Simulation summary

Calculations on randomly placed Sc vacancies in ScSi [Cmcm] (6.2 per 100 lattice sites, or 12% of the Sc sites, atoms at rest, averaged over directions) with r²SCAN + Kubo-Greenwood on PBEsol geometries (remark: not checked against measurements) yield an electrical resistivity in the T → 0 limit of 144 uOhm cm and a residual electrical resistivity normalized by defect concentration of 23 μΩ cm per % of sites.
With rev-vdW-DF2, we obtain for an adsorption layer of CO on the (10-11) facet of hexagonal MoSi2 with silicon termination (1.07 nm² cell) a Φ at 7.5 adsorbates per nm² of 6.12 eV, an average Bader charge per adsorbate at a coverage of 7.5 nm⁻² of -0.68 e, a Φ at 9.4 adsorbates per nm² of 6.42 eV and an average Bader charge per adsorbate at a coverage of 9.4 nm⁻² of -0.72 e.
With rev-vdW-DF2, we obtain for the dissociation of adsorbed HCOOH into adsorbed HCOO and H on Ru(0001) (remark: this method missed its lab check) an Ea from the adsorbed reactant of 0.31 eV and a transition-state energy relative to the gas-phase reactant of -0.53 eV.
Calculations on the fourth transition state in the aqueous cleavage of the Si-N bond of Si(NH2)F2-NH2 (a cluster model of silicon nitride) by HF (3 further explicit waters, etchant at 1 mol/L, associative path; at this point: Si-F forms) with B3LYP-D4/C-PCM yield a Si–N distance to the leaving group of 1.912 Å, an absolute value of the imaginary frequency of 148 cm⁻¹, a bond-forming Si–F distance of 2.640 Å and an entering group–reaction centre–leaving group angle of 88 °.
With PBE0-D3(BJ)//ωB97X-D3(BJ), we obtain for the gas-phase dissociation Nb(NtBu)H3 → Nb(NtBu)H2 + H (remark: not checked against measurements) a bond dissociation energy at 0 K of 2.91 eV.
With B2GP-PLYP-D3(BJ)//ωB97X-D3(BJ), we obtain for FeBr2(CO) → FeBr(CO) + Br (gas phase) (remark: not checked against measurements) a bond dissociation energy at 0 K of 2.68 eV.
Calculations on an H atom (neighbours Ga at 1.61 Å (which has 3 O), Zn at 1.88 Å (3 O); nearest O at 2.70 and 2.78 Å) at an O vacancy holding one H (charge -1; as H on metal; the missing O was bonded to 1 Ga and 2 Zn; nearest metals Ga at 1.8 Å, Zn at 2.0 Å, Zn at 2.7 Å, Ga at 3.0 Å and Ga at 3.3 Å) in amorphous InGaZnO4 (cooled at 3 K/ps) with LAK on r²SCAN geometries (remark: such values missed their lab check, which had only other elements; a learned potential made the glass; metals trap two of the electrons, and in HSE06 such forms are almost never as stable as charge +1; includes a lasting rearrangement of the glass) yield a C_Q(²H) of 0.060 MHz and an electric-field-gradient (EFG) asymmetry η of 0.39.
Calculations on the reaction Ni* + 2 Cl* + 2 pyridine(g) → Ni vacancy + NiCl2(py)2(g) (py = pyridine) at a top Ni atom (originally bonded to 5 Cl) on NiCl2 (10-14) surface (1.44 nm² cell) with RPBE//r²SCAN+rVV10 (remark: not checked against measurements; a structure isn't fully relaxed; another spin state is close in energy; its electronic state is in doubt) yield an overall reaction energy per atom removed of -0.08 eV.
With LC-ωPBE-D3(BJ)/SMD//B3LYP-D4, we obtain for Sc(OH)F(H2O)–OSc(OH)2(H2O) + H2O (aqueous Sc–O cleavage, Sc2O3 cluster model) (3 further explicit waters, in pure water, hydrolysis) (remark: this method missed its lab check; the metal has fewer neighbors than in many solids, so may react far more easily than its film; the metal may hold too few waters; ωB97M-V's barriers on metals are below measured ones; forms with a further bridge, which can be much lower, were left out) a Gibbs free energy barrier at 25 °C (largest rise from the reactants or any preceding minimum) of 42.6 kJ/mol and a log10 k (Eyring, per bond, k in s⁻¹, 25 °C, pure water) of 5.3.
With r²SCAN-D4//ωB97X-D3(BJ), we obtain for an intermediate of the gas-phase ligand exchange Nb(CH3O)5 + SiH2Cl2 → Nb(CH3O)4Cl + SiH2ClOCH3 (singlet, with both the old and the new bonds) (remark: not checked against measurements) a H_rel (298 K, separated reactants as zero) of -36.5 kJ/mol.
With ωB97M-V/SMD//B3LYP-D4, we obtain for TS1 for Si–O bond cleavage in Si(OSiH3)3-OH (SiO2 cluster model) by aqueous H2PO4⁻ (3 further explicit waters, etchant at 1 mol/L, associative path; at this point: Si-O forms) a Si-O Wiberg bond order (bond to the leaving group) of 0.70, an intrinsic atomic orbital partial charge on the central silicon atom of 1.87 e, an IAO charge on the leaving O of -0.87 e and a Wiberg bond order of the Si–O bond being formed of 0.26.
Calculations on Ag in an interstitial position in α-quartz SiO2 with r²SCAN with HSE06 band edges (remark: a lower state may be missing; less sure for a partly filled d or f shell; the host's gap may be too narrow) yield a transition level ε(+/-) measured from the VBM of 6.01 eV and a transition level ε(+/-) measured down from the CBM of 1.78 eV.
Calculations on Ta at the Ga position in wurtzite GaN [P63mc] (net spin 0 μB at charge +2 and 1 μB at charge +1) with HSE06 hybrid DFT (remark: such energies were too low in their lab check) yield a vertical photoionization energy for electron emission from charge state +1 of 0.93 eV and a vertical emission energy for radiative hole capture at charge state +1 of 2.28 eV.
With RPBE on rescaled r²SCAN geometries, we obtain for a free-standing 0.75 nm diameter [110] nanowire of TiN [Fm-3m] (14 atoms per repeat, as Ti7N7) (remark: this method missed its lab check on elements' work functions) a Φ of 3.69 eV.
With r²SCAN+rVV10 with PBEsol's Born charges and ε∞, we obtain for perovskite SrTiO3 with 4 Sr replaced by Ba in a supercell of 8 formula units (one quasi-random cell, (001) film at +1% biaxial strain, space group Ama2, pseudocubic axes a ≤ b, single domain at 0 K and fixed strain) (remark: this method missed its lab check; for one orientation of the dopants; the cell is polar, so this may be a frozen ferroelectric's response; omits the quantum motion that keeps real SrTiO3 non-polar) a ΔD/(ε0 ΔE) normal to the film between E = ±1 MV/cm of 163, an out-of-plane ΔP at 1 MV/cm of 14.37 μC/cm² and a volumetric energy storage density (ESD) at 1 MV/cm applied across the film thickness of 5.55 J/cm³.
Calculations on the Co–In pair (neutral atoms, isolated) (lowest electronic state found, spin-unrestricted) with scalar-relativistic r²SCAN yield a ⟨S²⟩ at 0.3 Å of 1.00, a ⟨S²⟩ at 0.35 Å of 2.01, a ⟨S²⟩ at 0.4 Å of 2.07, a ⟨S²⟩ at 0.45 Å of 2.56, a ⟨S²⟩ at 0.5 Å of 0.00 and a ⟨S²⟩ at 0.6 Å of 0.00.
With r²SCAN+rVV10, we obtain for a free-standing rutile (P42/mnm) TiO2(001) slab with 10 cation layers (at +2% biaxial strain, bare) (remark: not checked against measurements) an average bond distance in metal layer 7 counting from the face with the higher vacuum energy of 1.942 Å, an average bond distance in metal layer 8 counting from the face with the higher vacuum energy of 1.927 Å, an average bond distance in metal layer 9 counting from the face with the higher vacuum energy of 1.936 Å and an average bond distance in metal layer 10 counting from the face with the higher vacuum energy of 1.825 Å.
Calculations on the gas-phase dissociative ionization e⁻ + GeMe(OH)2 → GeMe(OH) + OH⁺ + 2 e⁻ with PBE0-D3(BJ)//ωB97X-D3(BJ) (remark: not checked against measurements) yield a reaction threshold energy from thermochemistry at 0 K of 15.70 eV.
Calculations on the reaction 1/2 [Cu(Me-amd)]2(g) + 8/3 [AlH(CH3)2]2(g) → CuAl(s) + 1/3 Al(Me-amd)(CH3)2(g) + 2/3 AlH2(Me-amd)(g) + 10/3 Al(CH3)3(g) + 2 H2(g) (Me-amd: N,N'-dimethylacetamidinate) with optB88-vdW//rev-vdW-DF2 (remark: this method missed its lab check, putting depositions too far uphill) yield a ΔEel for the reaction of 0.09 eV, a reaction free energy at 200 °C with each gas at 1 bar of -2.45 eV, a reaction free energy at 300 °C with each gas at 1 bar of -2.93 eV and a reaction free energy at 400 °C with each gas at 1 bar of -3.41 eV.
With HSE06 hybrid DFT, we obtain for an O vacancy near the interface of HfO2 on Si(001) (4.2 Å into the amorphous HfO2 from interface 2, the lower (001) face of Si against HfO2, at a site bonded to 3 Hf) (remark: one site in one model; shallow levels aren't counted; the defect moves or rebonds away from this site; a lower structure may be missing) a stable charge q for EV ≤ EF ≤ EC of Si of 2 e.
Calculations on LuPtAs [P63/mmc] (r2SCAN structure) with HSE06 + Boltzmann transport with a constant mean free path (remark: not checked against measurements) yield a Δρ⊥/ρ0 (orbital, averaged over three axes, Bλ = 100 T·nm) of 0.48 %, a Δρ⊥/ρ0 (orbital, averaged over three axes, Bλ = 1000 T·nm) of 19 %, a relative resistivity change from orbital motion in a longitudinal magnetic field, averaged over three axes at Bℓ = 100 T nm of 0.17 % and a relative resistivity change from orbital motion in a longitudinal magnetic field, averaged over three axes at Bℓ = 1000 T nm of 5.0 %.
Calculations on the aqueous cleavage of the Si-N bond of Si(NHSiH3)2(OH)-NHSiH3 (a cluster model of silicon nitride) by H3PO4 (3 further explicit waters, etchant at 1 mol/L, associative path) with ωB97M-V/C-PCM//B3LYP-D4 (remark: this method missed its lab check; the change with temperature is unreliable; the vibrations don't confirm a saddle; ωB97M-V's Si-N barriers are far below those from measured etch rates) yield a per-bond log10 TST rate (rate in s⁻¹) for 1 M etchant at T = 80 °C of 4.1 and a per-bond log10 TST rate (rate in s⁻¹) for 1 M etchant at T = 160 °C of 3.6.
Calculations on one HCl molecule in silicon oxycarbide (amorphous, 9 at% C, 0 at% H, model formula Si42C10O64) (at one cell's lowest site, centred 2.96 Å from the nearest atom of the undisturbed glass, closest contact H to O 1.70 Å) with r²SCAN on r²SCAN+rVV10 geometries (remark: not checked against measurements; the glass is a bond-switching model; for the intact gas, which may also react with the glass) yield a solution energy E_sol (gas-phase reference, negative = bound) of -0.31 eV.
Calculations on the reaction TiCl4* + H* → TiCl3* + HCl* on Si/Ti-terminated C54-TiSi2(131) (axes a < b < c) with r²SCAN+rVV10//rev-vdW-DF2 (remark: the same calculation in rev-vdW-DF2 missed its lab check; only an estimate, as no saddle converged; a reactant or product has no intact minimum) yield an activation barrier with respect to the separately adsorbed reactants of 1.20 eV.